Simulation summary

We ran HSE06 on r²SCAN geometries on interstitial Mg at the threading screw (c-type) dislocation in aluminum nitride (AlN) [P63mc] (pure screw, b = [0001] along its own line, minimum-energy core found, single defect in a cell 10.0 Å long along the line) (remark: the same calculation in r2SCAN missed its lab check in Si; the core shifts or is rebuilt, so it depends on the defects' spacing) and found that its binding energy to the dislocation (positive if they attract, Fermi level 1.8 eV above the valence band) is 4.32 eV and its binding energy to the dislocation (positive if they attract, Fermi level 3.94 eV above the valence band) is 8.47 eV.